Calculated properties

## Au$_2$Cs$_6$HCl$_3$ (C2/m)
r2SCAN+rVV10 results
mean Bader charge (Cs): 0.81 e
mean Bader charge (Au): -0.78 e
mean Bader charge (H): -0.77 e
mean Bader charge (Cl): -0.85 e

## ZrTi3C2 (P-3m1)
r2SCAN meta-GGA results
mean Bader charge (Zr): 1.04 e
mean Bader charge (Ti): 1.08 e
mean Bader charge (C): -2.15 e